DFT results

Crystal & Space group & Functional & 4p orbital population per Ge atom (occupied states) & Occupied Ge 4p band centre relative to E$_{F}$ [eV] \\
\hline
AlGePt$_{6}$ & I$\bar{4}$2m & DFT (r2SCAN) & 2.6 & -5.61 \\